Simulation summary

When F on O's site (4.4 Å into the monoclinic HfO2(010) from the electrode's outer plane; nearest its centre are F at 0.0 Å, Hf at 2.2 Å and Hf at 2.2 Å) in a stack of m-phase HfO2(010) film between TiN(001) contacts is calculated with PBEsol on r2SCAN geometries (remark: atoms' shifts narrowly missed their lab check; one small model of the interface; the stack has a lower, rebuilt form; includes a wider rearrangement of the stack), the initial-state Hf 4f binding-energy shift caused by the defect (one atom 2.9 Å from the defect's centre) is -0.10 eV, the initial-state O 1s binding-energy shift caused by the defect (one atom 3.0 Å from the defect's centre, the lower in value of 2 sorts there) is -0.01 eV, the initial-state O 1s binding-energy shift caused by the defect (one atom 3.0 Å from the defect's centre, the higher in value of 2 sorts there) is 0.77 eV, the initial-state O 1s binding-energy shift caused by the defect (one atom 3.1 Å from the defect's centre) is 0.00 eV, the initial-state O 1s binding-energy shift caused by the defect (one atom 3.5 Å from the defect's centre) is -0.15 eV and the initial-state Hf 4f binding-energy shift caused by the defect (one atom 3.5 Å from the defect's centre) is 0.02 eV.